DFT results

Calculations on the reactant complex of the gas-phase ligand exchange Ti(N(CH3)2)3Cp + Al(CH3)3 → Ti(N(CH3)2)2(CH3)Cp + Al(N(CH3)2)(CH3)2 (singlet) with ωB97X-D3(BJ) yield a Ti–N separation for the bond that undergoes scission in the reaction of 2.10 Å, a Mayer bond order for the titanium–nitrogen bond that undergoes cleavage in the reaction of 0.63, an Al–C separation for the bond that undergoes scission in the reaction of 1.98 Å, a Mayer bond order for the aluminum–carbon bond that undergoes cleavage in the reaction of 1.04, a Ti-C bond distance (bond that forms during the reaction) of 3.78 Å and a Mayer bond index of the Ti-C bond that the reaction creates of 0.04.

Calculations on the fourth intermediate in the aqueous cleavage of the Ti-N bond of Ti(NH2)3-NHTi(NH2)3 (a cluster model of a nitrogen-rich nitride of Ti) by HO2⁻ (keeping its O-O bond) (3 further explicit waters, etchant at 1 mol/L, a path on which the metal first binds the new group; at this point: with the bond whole and a new group other than water on the metal) with B3LYP-D4/C-PCM yield an internuclear distance of the scissile Ti–N bond to the leaving group of 2.205 Å.